First-principles data

Within optB88-vdW, the (010) surface of ZrTiSi4 [Amm2] (5.4 Å film) (remark: doubtful: it includes the strain energy of another functional's geometry) is found to have a surface energy of 2.09 J/m2.